DFT results

compound; space group; case; functional; remark; result
F4MgMn; C2/c, monoclinic; (001) surface, 3.6 Å thick film; vdW-DF2; -; E_vac − E_VBM 6.34 eV
InPdTi; P63/mmc, hexagonal; neutral antisite Pd on the Ti sublattice, 36 atoms/cell; HISS; -; electronic density of states near the Fermi level (within about 0.4 eV) 0.419 states/eV per atom
Br2Cl2MgRb2; I4/mmm, tetragonal; (001) surface, 8.4 Å thick film; optPBE-vdW; -; calculated minimum vertical band gap 4.223 eV
GaHfRh2; I4/mmm, tetragonal; neutral vacant Ga site, 32-atom supercell, referenced to the pure elements; PBEsol; -; E_f 2.89 eV
CaCs2S4Zn2; C2/m, monoclinic; -; PBEsol; -; incompressibility 32 GPa
Al4GaInP2Sb4; Cm, monoclinic; -; r2SCAN+D3(BJ)-ATM+SOC; -; CBM effective mass 0.21 mₑ
AsCsNaRb; P63mc, hexagonal; -; r2SCAN; -; CBM effective mass 0.16 mₑ
NaLi2AgI4; I-42m; -; LDA; -; calculated E_g 3.14 eV
Cd5ZnS5Se; Cm; neutral Se-on-S antisite (site 4 of 5), 36-atom cell; r2SCAN+D4; -; "calculated largest energy gap near the Fermi level 1.566 eV; calculated HOMO-LUMO gap 1.566 eV"
GaMnNi2; I4/mmm, tetragonal; (100) surface, 3.7 Å thick film; PBEsol+SOC; -; E_vac − E_F 4.38 eV
Br6Cs2NaTi; -; slab model of the (110) surface, about 8 Å thick, with chlorine in place of the outermost bromine; PBEsol; -; "mean distance to the closest neighbouring atom 2.739 Å; thickness between the outermost atoms 6.696 Å; shortest interatomic distance between a substituted site and the remainder of the film 2.298 Å"
Sb2SeTe2; Cm, monoclinic; -; rev-vdW-DF2; -; E_f -0.17 eV atom⁻¹
Pt5Rh2Ru7; P3m1, trigonal; Pt-site Au (site 2 of 5), Au doping level: 20%; r2SCAN; -; electronic density of states near the Fermi level (within about 0.4 eV) 1.105 states/eV per atom
GaIn2Sb3; Cm, monoclinic; neutral vacant Ga site, 30-atom supercell, referenced to the pure elements; r2SCAN; doubtful; E_f 2.38 eV
FeNiPdPt; I-4m2, tetragonal; neutral antisite Pt on the Pd sublattice, 32 atoms/cell; PBEsol; -; "electronic density of states near the Fermi level (within about 0.4 eV) 1.054 states/eV per atom; spin polarisation near the Fermi level -29.94 %; total magnetic moment per cell 34.09 μB; largest atomic spin magnetic moment 3.089 μB"
Li2AgMnCl6; P1; -; PBEsol; -; largest atomic spin magnetic moment 3.629 μB
AgCu2GaS4; I-42m, tetragonal; S-site P, 1-in-16 replacement; SOGGA11; doubtful: it includes the strain energy of another functional's geometry; energy of substitution 0.78 eV
AlBa2Zn2; C2/m, monoclinic; Zn-site Ag (9-fold site), 1-in-12 replacement; vdW-DF-cx; -; electronic density of states near the Fermi level (within about 0.4 eV) 0.750 states/eV per atom
S4V3; C2/m, monoclinic; -; HSE06; -; largest atomic spin magnetic moment 1.986 μB
HfCo4Ge6; I-42m; (001) surface, 12.8 Å film; HSE03; -; calculated E_g 0.00 eV
Mg2SeTe; R-3m; (11-20) surface, 10.0 Å film; LDA; -; E_vac − E_VBM 4.90 eV
Hg4MgS2Se3; Imm2, orthorhombic; -; SevenNet-0 (machine-learned potential); -; volume 28.6 Å³/atom
HfMo2N2Ti; Pm, monoclinic; -; PBEsol; -; electronic density of states near the Fermi level (within about 0.4 eV) 0.456 states/eV per atom
AgBrO2Sr2; R-3m, rhombohedral; (11-20) surface, 6.0 Å thick film; PBEsol; -; surface energy 0.66 J m⁻²
Pd7Rh2; P-31m, trigonal; -; PET-MAD-S 1.6 (machine-learned potential); -; "second-order elastic constant C44 50.42 GPa; Voigt-Reuss-Hill Poisson ratio ν_VRH 0.370; longitudinal sound velocity v_l (polycrystalline) 4.845 km s⁻¹; polycrystalline shear wave velocity 2.199 km s⁻¹; Debye temperature from elastic wave velocities 302.1 K"
BaCa2Sn4SrZn4; C2/m, monoclinic; -; vdW-DF3-opt1; -; E_f -0.58 eV atom⁻¹
CSnY2; R-3m, rhombohedral; (11-20) surface, 7.2 Å thick film; r2SCAN; -; surface energy 1.25 J m⁻²
CoPd2; C2/m, monoclinic; (001) surface, 11.9 Å thick film; HISS; doubtful: the cells may be in different spin or electronic states, so their differences needn't come from the stated change; "electronic density of states near the Fermi level (within about 0.2 eV) 0.236 states/eV per atom; spin polarisation near the Fermi level -19.50 %; largest atomic spin magnetic moment 2.516 μB"
AuCaSnY; F-43m, cubic; (110) surface, 5.2 Å thick film; r2SCAN+SOC; doubtful: it includes the strain energy of another functional's geometry; surface energy 0.67 J m⁻²
Hf5AlSn2; C2/c; Ta substituting for Hf (15-fold site), 1 in 20; rev-vdW-DF2; -; electronic density of states near the Fermi level (within about 0.4 eV) 0.779 states/eV per atom
Ga4Rh; P-421c, tetragonal; -; LDA; -; electronic density of states near the Fermi level (within about 0.2 eV) 0.282 states/eV per atom
Co2In3; P-3m1, trigonal; neutral vacant Co site, In-rich environment, 30 atoms per supercell; PBEsol; -; E_f -0.08 eV